crystal	symmetry	method	result
Ni3PaO6	R3, rhombohedral	r²SCAN+U	electron mass (in the ab plane) 2.3 m_e; electron mass (along c) 0.91 m_e
Cu3Mn2F12·12H2O	P-1	r²SCAN+U	other spins edge below the valence band top 0.95 eV; other spins edge above the conduction band bottom 2.05 eV
BaLaCu2Ge2	P-3m1, trigonal	r²SCAN	plasma frequency 3.24 eV; rms Fermi velocity 4.93 ×10⁵ m/s; resistivity times mean free path 25.3 ×10⁻¹⁶ Ω m²; lowest plasma frequency 1.00 eV; highest plasma frequency 3.90 eV; resistivity times mean free path along best axis 17.7 ×10⁻¹⁶ Ω m²
Li8NbO6	P-1, triclinic	r²SCAN	shear modulus 67.0 GPa; Young's modulus 166 GPa; Poisson ratio 0.24; density 3.13 g/cm³; hydrostatic bulk modulus 105 GPa; universal anisotropy index 0.47